Calculated properties

orthorhombic Ba2PtGa (space group Amm2); r²SCAN+rVV10; ΔE_f: -0.67 eV per atom
trigonal RaSrNb4N8 (space group P-31m); r2SCAN meta-GGA; ΔE_f: -1.22 eV per atom
Pt5TlP (space group P4/mmm); r2SCAN meta-GGA; ΔE_f: -0.28 eV per atom
cubic BaSrInSbO6 (space group F-43m); r2SCAN meta-GGA; ΔE_f: -2.39 eV per atom
rhombohedral Pd8RuSe15 (space group R3); r²SCAN+rVV10; ΔE_f: -0.20 eV per atom
cubic Zr3InN (space group Pm-3m); r2SCAN meta-GGA; ΔE_f: -0.96 eV per atom
BaCuSe2 (space group P4/nmm); r²SCAN+rVV10; ΔE_f: -1.32 eV per atom
triclinic Cu8In4Al4PTe15 (space group P1); HSEsol; ΔE_f: -0.41 eV per atom
orthorhombic Dy3Ni4Si4 (space group Immm); r2SCAN meta-GGA; ΔE_f: -0.81 eV per atom
rhombohedral In3GaO6 (space group R-3); r2SCAN meta-GGA; ΔE_f: -1.89 eV per atom
hexagonal BaLa23Al72 (space group P-6m2), spin-restricted; r2SCAN meta-GGA; ΔE_f: -0.47 eV per atom
gallium(III) phosphide (GaP); HSE06 hybrid DFT; ΔE_f: -0.52 eV per atom; vs expt.: formation enthalpy -102.5 kJ/mol (zincblende, 300 K)
cubic Sc3AsTe3 (space group Pm-3m); r²SCAN+rVV10; ΔE_f: -1.35 eV per atom
Cu9Ta16O48 (space group Fmmm); r2SCAN meta-GGA; ΔE_f: -2.54 eV per atom
monoclinic CuInTeS (space group Cc); HSE06+D3; ΔE_f: -0.45 eV per atom
monoclinic BiScSe3 (space group P21/m); r2SCAN meta-GGA; ΔE_f: -1.17 eV per atom
monoclinic Hg8Cd3WTe8S4 (space group Cm); r²SCAN+rVV10; ΔE_f: -0.16 eV per atom
α-copper(II) orthovanadate; r2SCAN meta-GGA; ΔE_f: -1.71 eV per atom
Ba4Pd4Si4H (space group R3), no spin; r2SCAN meta-GGA; ΔE_f: -0.75 eV per atom
Y12Si5S28 (space group P1); r²SCAN+rVV10; ΔE_f: -1.88 eV per atom
CaYPd6 (space group P4/mmm); r2SCAN meta-GGA; ΔE_f: -0.70 eV per atom
orthorhombic TiIr2 (space group Cmmm); r2SCAN meta-GGA; ΔE_f: -0.85 eV per atom
Na3In2Sb3 (space group P21/m), no spin; r²SCAN+rVV10; ΔE_f: -0.39 eV per atom
tetragonal barium orthotitanate (Ba2TiO4) (space group I4/mmm); r2SCAN meta-GGA; ΔE_f: -3.28 eV per atom; vs expt.: Ba2TiO4 (P21/c): formation enthalpy -2243 kJ/mol, or -3.3211 eV/atom (298 K)
tetragonal Ti2TaGe2 (space group P4/mbm); r2SCAN meta-GGA; ΔE_f: -0.65 eV per atom
rhombohedral Ba2SrWO6 (space group R-3); HSE06 hybrid DFT; ΔE_f: -2.78 eV per atom
trigonal TlCrTe2 (space group P-3m1); r2SCAN meta-GGA; ΔE_f: -0.45 eV per atom
hexagonal lithium arsenide (Li3As) (space group P63/mmc); r2SCAN meta-GGA; ΔE_f: -0.82 eV per atom; vs expt.: formation enthalpy -340 kJ/mol, or -0.881 eV/atom
orthorhombic MnGaAl (space group Amm2); r2SCAN meta-GGA; ΔE_f: -0.17 eV per atom
In3PTe3 (space group Pmn21); r2SCAN meta-GGA; ΔE_f: -0.41 eV per atom
monoclinic Nb2Te2Se (space group C2/m); r²SCAN+rVV10; ΔE_f: -0.71 eV per atom
Y4CuTe3 (space group Cmmm); r2SCAN meta-GGA; ΔE_f: -1.21 eV per atom